According to r²SCAN, a (100)-oriented surface of TiAs2O7 (#15) has a H2 adsorption energy ΔE_ads in the molecular state from r2SCAN of -0.08 eV.
According to r2SCAN+rVV10, a (130)-oriented surface of intermetallic Mg3Ni2Ga9 (#71) (non-spin-polarized) has a surface energy of 1.07 J m-2.
At the r²SCAN level, a (105)-oriented surface of intermetallic Ta3Ni2 (#139) (non-spin-polarized) shows a work function Φ of 4.57 eV.
At the r²SCAN level, intermetallic La7Ir5 (#12) shows an atomic volume of 28.0 Å³/atom.
At the r²SCAN level, intermetallic Gd3Y3Fe23 (#160) shows a surface energy of the most stable facet and termination of 1.40 J m-2.
According to r²SCAN, zinc gold gallium sulfide (Zn3AuGaS5) (#1) has an atomic volume of 20.4 Å³/atom.
According to r2SCAN+rVV10, a (101)-oriented surface of copper magnesium indium telluride (CuMg2InTe4) (#121) has a surface energy of 0.54 J m-2.
According to r²SCAN, a neutral N vacancy in DyHfN2 (R-3m) (remark: 4f moments left out) has a change in net spin moment caused by a single vacancy of 0.00 μB.
According to r2SCAN+rVV10, niobium molybdenum oxide (Nb2MoO6) (#14) has a formation energy per atom of -2.61 eV per atom.
At the r²SCAN level, intermetallic Ca2Fe2Ni15 (#166) shows an atomic volume of 12.5 Å³/atom.
At the HSE level, Nb3Sb3Te4 (#121) shows a calculated bandgap of 0.00 eV.
According to r²SCAN, Sc2NbCrC3 (C2/m) has a crystal density of 4.89 g/cc, an energy relative to competing phases of 100 meV per atom, an atomization energy per atom of 6.34 eV per atom and a density of states at the Fermi level of 0.41 per eV per atom.
At the r²SCAN level, the (100) surface of Ca3V2O7 (Cmc21) shows a χ (semilocal DFT) of 2.08 eV and an ionisation potential from a semi-local functional of 2.26 eV.
According to r²SCAN, a (110)-oriented surface of magnesium zinc oxide (MgZn26O27) (#216) has an E_vac − E_VBM of 6.10 eV.
According to r²SCAN, CsCO2N5 (#15) has a bulk modulus B of 15 GPa.
At the r2SCAN+rVV10 level, SnGe4O9 (#5) shows a calculated bandgap of 3.82 eV.